Simulation summary

1. NiSi (nickel silicide) (Pnma), free-standing [100] nanowire (d = 1.19 nm), 48 atoms/cell, cell formula Ni<sub>24</sub>Si<sub>24</sub>, 300 K, I ∥ wire axis, site-projected within atomic spheres: r2SCAN meta-GGA ballistic conductance fraction at undercoordinated sites 64.0 %
2. Cu (Fm-3m), suspended (111)-oriented film, 3.92 nm in thickness,, 19 atomic layers thick, [10-1] transport at 300 K, states projected onto atom-centered spheres: r2SCAN meta-GGA ballistic conductance projected onto layer 7 from the top, normalized to the total 5.3 %, ballistic conductance projected onto layer 8 from the top, normalized to the total 5.3 %, ballistic conductance projected onto layer 9 from the top, normalized to the total 5.3 %, ballistic conductance projected onto layer 10 from the top, normalized to the total 5.2 %
3. Mo (Im-3m), suspended (100)-oriented film, 3 nm in thickness,, 19 atomic layers thick, [001] transport at 300 K, states projected onto atom-centered spheres: r2SCAN meta-GGA ballistic conductance projected onto layer 7 from the top, normalized to the total 4.7 %, ballistic conductance projected onto layer 8 from the top, normalized to the total 4.1 %, ballistic conductance projected onto layer 9 from the top, normalized to the total 4.8 %, ballistic conductance projected onto layer 10 from the top, normalized to the total 4.0 %
4. CoSi<sub>2</sub> (cobalt silicide) (Fm-3m), suspended (111)-oriented film, 3.07 nm in thickness,, 30 atomic layers, Si termination top and bottom, bulk-truncated d<sub>12</sub>(Si–Co) = 0.77 Å, ordered N adatoms (8.2 nm⁻²) on the top face only, 300 K, I ∥ [10-1], site-projected within atomic spheres: r2SCAN meta-GGA (remark: the adsorbed layer is unstable against desorbing as molecules) proportion of the total ballistic conductance G<sub>bal</sub> in the nitrogen adlayer 2.2 %, G<sub>layer</sub>/G<sub>total</sub> (ballistic, layer 1 from the top, Si) 1.2 %, G<sub>layer</sub>/G<sub>total</sub> (ballistic, layer 2 from the top, Co) 6.2 %, G<sub>layer</sub>/G<sub>total</sub> (ballistic, layer 3 from the top, Si) 1.0 %, G<sub>layer</sub>/G<sub>total</sub> (ballistic, layer 4 from the top, Si) 0.9 %, G<sub>layer</sub>/G<sub>total</sub> (ballistic, layer 5 from the top, Co) 7.1 %
5. RhSi (rhodium silicide) (P2<sub>1</sub>3), free-standing [110] nanowire (d = 1.07 nm), 46 atoms/cell, cell formula Rh<sub>23</sub>Si<sub>23</sub>, 300 K, I ∥ wire axis, site-projected within atomic spheres: r2SCAN meta-GGA ballistic conductance fraction at undercoordinated sites 75.0 %
6. Ir (Fm-3m), free-standing 0.67 nm thick (111) film, 3 atomic layers, with 7.8 O atoms/nm² adsorbed in an ordered layer on the top face, 300 K, current along [10-1], by projection on atomic spheres: r2SCAN meta-GGA (remark: magnetic here, unlike the bulk, perhaps spuriously; functionals differ widely on its moments) proportion of the total ballistic conductance G<sub>bal</sub> in the oxygen adlayer 2.2 %, ballistic conductance projected onto layer 1 from the top, normalized to the total 29.7 %, ballistic conductance projected onto layer 2 from the top, normalized to the total 32.5 %, ballistic conductance projected onto layer 3 from the top, normalized to the total 35.5 %
7. MoSi<sub>2</sub> (molybdenum silicide) (I4/mmm), suspended (110)-oriented film, 0.68 nm in thickness,, thickness: 3 atomic layers, top-side adsorbate: ordered N at 5.6 atoms/nm², temperature: 300 K, transport direction: [1-1-1], partitioning: atomic-sphere projection: r2SCAN meta-GGA proportion of the total ballistic conductance G<sub>bal</sub> in the nitrogen adlayer 5.0 %, G<sub>layer</sub>/G<sub>total</sub> (ballistic, layer 1 from the top, Mo/Si) 26.6 %, G<sub>layer</sub>/G<sub>total</sub> (ballistic, layer 2 from the top, Mo/Si) 8.1 %, G<sub>layer</sub>/G<sub>total</sub> (ballistic, layer 3 from the top, Mo/Si) 60.3 %
8. Ru (P6<sub>3</sub>/mmc), suspended (10-10)-oriented film, 3.05 nm in thickness,, thickness 26 atomic layers, ruthenium outermost on each face, cut 0.78 Å above the subsurface layer, 300 K, current flow in the [1-210] direction, resolved by atomic-sphere projection: r2SCAN meta-GGA (remark: magnetic here, unlike the bulk, perhaps spuriously; functionals differ widely on its moments) ballistic conductance projected onto layer 7 from the top, normalized to the total 3.5 %, ballistic conductance projected onto layer 8 from the top, normalized to the total 3.3 %, ballistic conductance projected onto layer 9 from the top, normalized to the total 3.5 %, ballistic conductance projected onto layer 10 from the top, normalized to the total 3.6 %, ballistic conductance projected onto layer 11 from the top, normalized to the total 3.7 %, ballistic conductance projected onto layer 12 from the top, normalized to the total 3.6 %
9. intermetallic NiAl (Pm-3m), suspended (100)-oriented film, 1.29 nm in thickness,, 9 atomic layers, Al-terminated on both sides, ordered F adlayer of 6.1 atoms/nm² on the top surface, T = 300 K, transport along [010], projected onto atomic spheres: r2SCAN meta-GGA proportion of the total ballistic conductance G<sub>bal</sub> in the fluorine adlayer 0.7 %, G<sub>layer</sub>/G<sub>total</sub> (ballistic, layer 1 from the top, Al) 2.6 %, G<sub>layer</sub>/G<sub>total</sub> (ballistic, layer 2 from the top, Ni) 23.5 %, G<sub>layer</sub>/G<sub>total</sub> (ballistic, layer 3 from the top, Al) 2.2 %, G<sub>layer</sub>/G<sub>total</sub> (ballistic, layer 4 from the top, Ni) 25.0 %, G<sub>layer</sub>/G<sub>total</sub> (ballistic, layer 5 from the top, Al) 2.1 %
10. intermetallic Al<sub>3</sub>Sc (Pm-3m), suspended (110)-oriented film, 0.72 nm in thickness,, 5 atomic layers, Al-terminated on both sides, ordered H adlayer of 4.2 atoms/nm² on the top surface, T = 300 K, transport along [001], projected onto atomic spheres: r2SCAN meta-GGA proportion of the total ballistic conductance G<sub>bal</sub> in the hydrogen adlayer 0.4 %, G<sub>layer</sub>/G<sub>total</sub> (ballistic, layer 1 from the top, Al) 8.8 %, G<sub>layer</sub>/G<sub>total</sub> (ballistic, layer 2 from the top, Al/Sc) 36.6 %, G<sub>layer</sub>/G<sub>total</sub> (ballistic, layer 3 from the top, Al) 7.8 %, G<sub>layer</sub>/G<sub>total</sub> (ballistic, layer 4 from the top, Al/Sc) 33.4 %, G<sub>layer</sub>/G<sub>total</sub> (ballistic, layer 5 from the top, Al) 13.0 %
11. CoSi (P213), free-standing 1.1 nm thick (100) film, 20 atomic layers, both faces Co/Si-terminated and cut 0.87 Å above the next Co/Si layer, with 5.2 H atoms/nm² adsorbed in an ordered layer on the top face, 300 K, current along the more conductive in-plane <100> axis, by projection on atomic spheres: r2SCAN meta-GGA (remark: magnetic here, unlike the bulk, perhaps spuriously; functionals differ widely on its moments) G<sub>layer</sub>/G<sub>total</sub> (ballistic, layer 18 from the top, Si) 2.4 %, G<sub>layer</sub>/G<sub>total</sub> (ballistic, layer 19 from the top, Si) 2.0 %, G<sub>layer</sub>/G<sub>total</sub> (ballistic, layer 20 from the top, Co) 11.3 %
12. TiN (Fm-3m), free-standing 0.85 nm thick (100) film, 4 atomic layers, 300 K, current along [011], by projection on atomic spheres: r2SCAN meta-GGA G<sub>layer</sub>/G<sub>total</sub> (ballistic, layer 1 from the top, Ti/N) 24.5 %, G<sub>layer</sub>/G<sub>total</sub> (ballistic, layer 2 from the top, Ti/N) 25.5 %
13. Al (Fm-3m), free-standing [111] nanowire (d = 1.27 nm), longitudinal transport at 300 K, 55 atoms per period, from projections onto atom-centered spheres: r2SCAN meta-GGA ballistic conductance fraction at undercoordinated sites 65.0 %
14. intermetallic RuAl (Pm-3m), suspended (111)-oriented film, 0.43 nm in thickness,, conduction along [10-1] at 300 K, decomposed by atomic-sphere projection, 5 layers of atoms, each face ending in aluminum: r2SCAN meta-GGA (remark: magnetic here, unlike the bulk, perhaps spuriously; functionals differ widely on its moments) G<sub>layer</sub>/G<sub>total</sub> (ballistic, layer 1 from the top, Al) 4.7 %, G<sub>layer</sub>/G<sub>total</sub> (ballistic, layer 2 from the top, Ru) 43.8 %, G<sub>layer</sub>/G<sub>total</sub> (ballistic, layer 3 from the top, Al) 3.0 %
15. MoP (P-6m2), free-standing 3.98 nm thick (0001) film, 25 atomic layers, both faces Mo-terminated, 300 K, current along [11-20], by projection on atomic spheres: r2SCAN meta-GGA G<sub>layer</sub>/G<sub>total</sub> (ballistic, layer 13 from the top, Mo) 6.7 %